Calculated properties

When B-doped wurtzite GaN with B on 4.17% of cation sites ((0001) film, biaxial strain ε = -1%, one quasi-random cation arrangement in a Ga46B2N48 cell) is calculated with r2SCAN+rVV10 (remark: not checked against measurements), the static dielectric constant perpendicular to c at fixed strain is 9.38 and the ε_33^S (static) is 10.54. We ran r2SCAN with HSE06 band edges on a S atom occupying an O lattice site (S_O) in ferroelectric LiNbO3 (best-case growth conditions for incorporation, μ_S = -0.02 eV and μ_O = -2.63 eV with the elemental standard states as zero) (remark: not checked against measurements) and found that its formation energy at the VBM for charge state +4 is -8.35 eV, its formation energy at the VBM for charge state +3 is -5.22 eV, its formation energy at the VBM for charge state +2 is -3.59 eV, its formation energy at the VBM for charge state +1 is -0.52 eV, its formation energy at the VBM for charge state 0 is 1.72 eV and its defect formation enthalpy with the Fermi energy at midgap is 1.44 eV. We ran r2SCAN+rVV10 on a Mo atom (bonded to 2 O and 2 Cl, and to 2 Si and 2 Ni of the surface) of intact adsorbed MoO2Cl2 on NiSi(010) (clean surface, Pnma indexing, b = shortest axis) (adsorption density 0.89 nm⁻²) (remark: the thin slab distorts; the surface is metastable, as it has a lower form) and found that its shortest Mo–Ni bond length to the surface is 2.62 Å, its largest Mo(adsorbate)–Ni(surface) bond distance is 2.95 Å and its vertical distance above the highest heavy atom of the adsorbate-free surface is 1.4 Å. When the isolated neutral Si–V diatomic system (pair energy minus the sum of the isolated-atom energies, lowest state found) is calculated with scalar-relativistic PBE0 (remark: not checked against measurements), the interaction potential at an internuclear distance of 1.6 Å is 2.815 eV, the interaction potential at an internuclear distance of 1.8 Å is -0.219 eV and the interaction potential at an internuclear distance of 2 Å is -1.420 eV. When hydrogen trapped by the ruthenium vacancy in RuSi [Pm-3m, no. 221] (H with 1 Ru and 4 Si neighbors) is calculated with PBEsol on rescaled r2SCAN geometries (remark: not checked against measurements), the interstitial H–vacancy binding energy without zero-point correction (positive = attractive) is 0.97 eV and the zero-point-corrected vacancy binding energy E_bind of interstitial H (ZPE from r2SCAN, positive when binding is favorable) is 1.00 eV. We ran r2SCAN+rVV10 on the reaction Cl* + AsH3 → AsH2* + HCl on dimerized (100) face of Si0.5Ge0.5 (2×1 reconstruction, every dimer atom singly Cl-terminated) (1.22 nm² supercell) (remark: this method missed its lab check on barriers; one random arrangement of the alloy) and found that its activation barrier from the adsorbed state is 1.00 eV and its TS energy relative to separated reactants is 0.84 eV. When the reaction [C2H5O]* + Ru(EtCp)2 → EtCp* + [C2H5O]Ru(EtCp) (Ru(EtCp)2 = bis(ethylcyclopentadienyl)ruthenium) at a full inhibitor layer of ethanol (bound by EtOH + OH* → C2H5O* + H2O; 4.1 per nm²), less one molecule per cell, on a-TiO2 (4.1 OH/nm²) (in-plane cell area 1.46 nm², pressure of the gas 10 Pa) is calculated with transition-state theory on r2SCAN+rVV10 (remark: not checked against measurements; from a constrained structure, not a true saddle; one patch of a glass that a learned potential made; the constraint may raise the top; the products lie above the transition state; with estimated vibrations), the log₁₀ of the Arrhenius prefactor for the surface reaction starting from the adsorbed state, in s⁻¹, at 250 °C is 12.7 and the log10 of the rate constant from the adsorbed state in s⁻¹ at 250 °C is -12.5. We ran PBE0-D3(BJ)//ωB97X-D3(BJ) on the reaction SnOBr2(g) → SnBr2(g) + O(g) (remark: not checked against measurements) and found that its bond dissociation energy D_0 is 2.27 eV. We ran r2SCAN ΔSCF on a metal with a share of the trapped electrons at an O vacancy holding one H (charge -1; with two electrons trapped on metals) in amorphous In-Ga-Zn oxide (In:Ga:Zn = 3:1:2) (remark: not checked against measurements; a learned potential made the glass; most sites may ionize in a larger cell; some sites include a lasting rearrangement of the glass; most sites are probably less stable than at charge +1) and found that its In 3d ΔBE spread (1σ over the 16 selected sites that are In) is 0.31 eV. We ran PBE0-D3(BJ)//ωB97X-D3(BJ) on the vapor-phase oxidative addition (OA) step RhCl(PF3) + H2O → RhH(OH)Cl(PF3) (remark: the same calculation in ωB97M-V missed its lab check on activation energies) and found that its activation enthalpy at 298 K relative to the separated reactants on the triplet surface is 129.6 kJ/mol. When monoclinic (P21/c) Hf0.5Zr0.5O2 with Ca on 3.12% of the cation sites and compensating vacancies on 1.56% of the O sites (clamped to the polar phase's (001) plane at -3% biaxial strain, in its own lowest orientation, one quasi-random Zr16Hf15CaO63 cell) is calculated with GGA-PBEsol (remark: not checked against measurements), the mean static dielectric constant at fixed strain is 18.1, the static ε_zz at fixed strain, z along the film normal, the long axis along z and the twofold axis normal to z is 15.6, the ε_∞ (mean) is 5.12, the lowest principal clamped static permittivity ε^S is 15.4, the intermediate principal value of the clamped static dielectric tensor is 18.9 and the largest principal static relative permittivity ε^S is 19.9. When O-site vacancy in an amorphous InGaZnO4 model cooled at 3 K/ps (sample #2 (168 atoms), Fermi level at the CBM, relative to ½O2) is calculated with HISS (remark: a learned potential made the glass; not checked against measurements; corrected for the glass's own relaxation), the sum of the lowest formation energy and the long-range migration barrier, charge +2 is 5.03 eV. When the etch step (*Si)2(*SiF)Si• + IF5(g) → (*Si)2(*SiF)SiF + IF4(g) (the dangling bond taking F from IF5) on F-terminated Si(100)-(2×1), one F per dimer atom (1.18 nm² surface cell) is calculated with rev-vdW-DF2//r2SCAN+rVV10 (remark: not checked against measurements), the adsorption energy E_ads prior to reaction, with negative values for exothermic adsorption is -0.46 eV, the overall reaction energy, separated reactants to separated products is -1.87 eV, the reaction energy from the separated reactants to the adsorbed products, before desorption is -1.97 eV and the energy of the desorbed gaseous product relative to its adsorbed state is 0.10 eV. When Ni_Al substitution at the Σ3 (111)[1-10] STGB in CsCl-type NiAl (3.52 at/nm² of solute) is calculated with PBEsol + Landauer transport (remark: the same calculation in r2SCAN missed its lab check on pure metals' clean boundaries; may not be converged), the excess specific resistance relative to the clean boundary is 0.354 fΩ m², the resistance–area product (RA) is 1.03 fΩ m², the mean electron reflection probability is 52.8 % and the ballistic Landauer conductance per unit area is 0.5112 ×10¹⁵ S/m². We ran HSE06 ΔSCF on r2SCAN geometries on a Sb atom occupying a N lattice site (Sb_N) in GaN (charge 0, atom: Ga with 3 N at 1.94 Å and 1 Sb at 2.37 Å, 2.4 Å from the defect) (remark: such values missed their lab check, which had only other elements) and found that its Ga 2p BE shift vs. pristine crystal is -0.16 eV. We ran ωB97X-D3(BJ) on an intermediate of the gas-phase ligand exchange ScCp2Cl + BH3 → ScHCp2 + BH2Cl (singlet state, old and new bonds both present) and found that its S − S(separated reactants) at 298 K and 1 bar is -161.7 J/(mol K), its d(Sc–B) of the additional bond between the reactants is 2.71 Å, its Sc-B Mayer bond order (extra bond between the reactants) is 0.18 and its Hirshfeld charge of the first reactant fragment is 0.26 e. We ran rev-vdW-DF2 on SiBr2I on tetragonal MoSi2(112) with Si termination and found that its q_ads (Bader) is -0.29 e, its work function shift on adsorption at 1 adsorbate per 1.24 nm² is 0.37 eV and its maximum harmonic vibrational wavenumber of the adsorbate is 424 cm^-1. We ran rev-vdW-DF2//r2SCAN+rVV10 on the reaction [C4H10O3Si]H* + Hf(NMe2)4 → [C4H10O3Si]Hf(NMe2)3* + HNMe2 (Hf(NMe2)4 = tetrakis(dimethylamido)hafnium) at a full inhibitor layer of butyltrihydroxysilane (bound by Si(nBu)(OH)3 + NH2* → SiC4H11O3* + NH3; 3.4 per nm²), less one molecule per cell, on amorphous Si3N4 with surface densities of 4.3 NH2 and 4.3 NH per nm² (1.16 nm² supercell) (remark: not checked against measurements; its edge-sharing tetrahedra may be unusually reactive; one patch of a glass that a learned potential made; the reference layer relaxed to a lower form; the separated products may be too high; the slab has a lower form) and found that its overall reaction energy, separated reactants to separated products is -1.09 eV. When gaseous HCl⁺ (doublet, cation of: hydrogen chloride) is calculated with ωB97X-D3(BJ), the ZPE correction is 0.168 eV and the vibrational constant ω_e is 2706 cm^-1. When monoclinic P21/c Hf0.5Zr0.5O2 doped with 6.25% Ge on the cation sites (polar-phase (111) in-plane lattice, ε_∥ = +3%, this phase in its lowest-energy epitaxial orientation, single quasirandom Hf15Zr15Ge2O64 supercell) is calculated with DFT-LDA (remark: not checked against measurements), the mean static dielectric constant at fixed strain is 19.9, the clamped out-of-plane static dielectric constant, long axis tilted ~55° and 2-fold axis ~55° from the film normal, the normal lying within the obtuse angle is 19.7, the ε_∞ (mean) is 5.25, the lowest principal clamped static permittivity ε^S is 16.3, the intermediate principal value of the clamped static dielectric tensor is 20.7 and the largest principal static relative permittivity ε^S is 22.7. When substitutional Ge at a lattice site 4.6 Å below the stepped Ir(211) surface is calculated with r2SCAN+rVV10 on rescaled rev-vdW-DF2 geometries (remark: the same calculation in rev-vdW-DF2 missed its lab check on pure metals), the energy to replace one iridium atom with germanium using the elemental solids as reservoirs is 0.52 eV. When the reaction [I]* + HfCl4 → Cl* + [I]HfCl3 at a full inhibitor layer of iodoethane (bound by EtI → C2H5* + I*; 1.7 per nm²) on a-HfO2 (6.7 OH/nm²) (in-plane cell area 1.19 nm², pressure of the gas 10 Pa) is calculated with transition-state theory on rev-vdW-DF2//r2SCAN+rVV10 (remark: not checked against measurements; no saddle was found; one patch of a glass that a learned potential made; the adsorbed product is only the whole precursor, with a bridging ligand; the products lie above the transition state; with estimated vibrations), the log10(net TOF / s⁻¹) at 150 °C, without competing reactions is -11.8, the log10(net TOF / s⁻¹) at 250 °C, without competing reactions is -6.9 and the log10(net TOF / s⁻¹) at 350 °C, without competing reactions is -5.0. When the complexed product pair [CH3OH···Si(NH2)(OSiH3)3] from the reaction of NH3 with Si(OCH3)(OSiH3)3 in the gas phase (singlet; second reactant: a molecular model of a methoxy group; surface modeled: silica) is calculated with PBE0-D3(BJ)//ωB97X-D3(BJ) (remark: not checked against measurements), the H(298 K) − ΣH(free reactants, 298 K) is 15.2 kJ/mol. When the reaction Si-N + HBr → Si-Br + H-N of one molecule with one Si-N bond in glassy Si2N2O (N bound to 3 Si is displaced from Si with 2 O and 2 N ligands, at a single representative 1.75 Å bond forming Si–N–Si angles of 131° and 132°) is calculated with transition-state theory on r2SCAN+rVV10 (remark: not checked against measurements; a learned potential made the glass; rough, as the saddle's unstable mode wasn't resolved; no tunnelling or back reaction), the lg A at 900 °C (prefactor A in s⁻¹, incl. ZPVE contribution) is 12.4.